Simulation summary

BF3 on dehydrated amorphous SiO2 with strained, exposed Si and 1.4 free OH/nm², undissociated, 0.69 molecules/nm² by r²SCAN+rVV10 (remark: one small patch, and a learned potential made the glass; the surface is metastable, as it has a lower form; at best metastable, as a reacted form is lower in r2SCAN+rVV10) => shortest bond length between an B atom of the adsorbate and an O atom of the surface 1.58 Å, closest H···F hydrogen-bonding contact, surface O-H as donor 1.93 Å, largest change in B-F bond length on adsorption 0.073 Å
BF3 on W(110) precovered with 0.5 ML O in threefold hollow sites, (2×1) cell, undissociated, 0.88 molecules/nm² by vdW-DF2 => shortest bond length between an B atom of the adsorbate and an O atom of the surface 1.57 Å
BMe3 adsorbed on hydroxylated α-Al2O3(0001), with 15.3 bridging OH per nm², undissociated, 0.73 molecules/nm² by r²SCAN+rVV10 => shortest bond length between an B atom of the adsorbate and an O atom of the surface 1.70 Å, largest change in B-C bond length on adsorption 0.057 Å, largest change in C-H bond length on adsorption 0.011 Å
BCl3 on the OH/H-terminated Si0.5Ge0.5(100) surface (OH on each dimer's Si, H on its Ge, on alternate sides of the row), undissociated, 0.82 molecules/nm² by r²SCAN+rVV10 (remark: one random arrangement of the alloy) => shortest bond length between an B atom of the adsorbate and an O atom of the surface 1.54 Å, closest H···Cl hydrogen-bonding contact, surface O-H as donor 2.41 Å, largest change in B-Cl bond length on adsorption 0.117 Å